First-principles data

formula; space group; system; method; remark; Sn–C distance to the 3 nearest C neighbors [Å]; Sn–C stretching force constant for the 3 nearest C neighbors [eV/Å²]; 4th shortest Sn–C interatomic distance [Å]; spring constant along the line from tin to the 4th closest carbon atom [eV/Å²]
4H-CSi; P63mc; substitutional Sn on the Si site (SnSi), 4H structure, h site of the Si sublattice, charge-neutral defect; HSE06; from a small supercell, whose images affect the defect strongly; 2.07; 13.5; 2.08; 12.5